We ran HSE06 on r²SCAN+rVV10 geometries on perovskite-phase BaTiO3 with Ca occupying 6 of the Ba sites and Zr occupying 6 of the Ti sites in 8 formula units (one quasi-random supercell, relaxed to zero stress, SG Cc) (remark: not checked against measurements) and found that its computed E_gap is 4.81 eV.
We ran HSE06 on r²SCAN+rVV10 geometries on nonpolar layered hexagonal AlN with its layers held flat and silicon substituting for 2.08% of the cations and carbon for 2.08% of the anions (fully relaxed, single Al47SiCN47 SQS) (remark: this method missed its lab check) and found that its computed E_gap (counting any defect levels) is 4.61 eV.
When rock salt AlN with Li on 12.5% of the cation sites and V on 12.5% of the cation sites (stress-free, one quasi-random Al36Li6V6N48 cell) is calculated with HSE06 on r²SCAN+rVV10 geometries (remark: this method missed its lab check), the computed E_gap (counting any defect levels) is 1.37 eV.
We ran HSE06 on r²SCAN+rVV10 geometries on B3-type Zn0.67Mg0.33O:Sn with cation-site occupancies of 4.17% Sn and 4.17% compensating vacancies (fully relaxed, single Zn28Mg16Sn2O48 SQS) (remark: this method missed its lab check) and found that its computed E_gap (counting any defect levels) is 2.52 eV.
When wurtzite Al0.67Sc0.33N with Y on 16.7% of the cation sites ((0001) film at -1% biaxial strain, one quasi-random Al24Sc16Y8N48 cell, lowest unconstrained path found for polarization reversal in 48 formula units) is calculated with HSE06 on r²SCAN+rVV10 geometries, the computed E_gap (at the transition state) is 3.70 eV.
When polar orthorhombic (Pca21) ZrO2 with Lu on 6.25% of the cation sites and compensating vacancies on 1.56% of the O sites (coherent with the (111) plane of the polar phase at -2% biaxial strain, in its own most stable orientation, one SQS supercell (Zr30Lu2O63)) is calculated with DFT-PBEsol (remark: not checked against measurements), the computed E_gap (counting any defect levels) is 3.29 eV.
We ran HSE06 on r²SCAN+rVV10 geometries on Ca-Nb co-doped h-BN-like GaN (16.7% Ca, 8.33% Nb of cation sites), constrained to be planar (fully relaxed, single Ga36Ca8Nb4N48 SQS) (remark: this method missed its lab check) and found that its computed E_gap (counting any defect levels) is 1.99 eV.
When perovskite-phase SrTiO3 with Nd occupying 2 of the Sr sites and Al occupying 2 of the Ti sites in 8 formula units (space group Cm, single quasi-random configuration, relaxed stress-free cell) is calculated with r²SCAN+rVV10 (remark: not checked against measurements; 4f levels left out), the computed E_gap is 2.32 eV.